Computed values

1. Hg2AuBi (F-43m): DFT-PBEsol DOS within ~0.2 eV of E_F 0.476 states/eV per atom, mean Fermi velocity ⟨v_F⟩ 8.139 10⁵ m/s